Crystal & Symmetry & System & experiment & Theory & Calculated band gap [eV] \\
\hline
In & R-3m & - & In (I4/mmm): band gap = 0 eV (a metal, no gap) & TPSS & 0.00 \\
monoclinic Al$_{2}$NiCo & P2$_{1}$ & - & - & DFT-r2SCAN & 0.00 \\
CoPt3GeSi3 & Pm & -0.75% uniaxial strain along [100] & - & revPBE & 0.00 \\
Li2HfF6 & P-31m & - & - & HSE06@PBE & 10.25 \\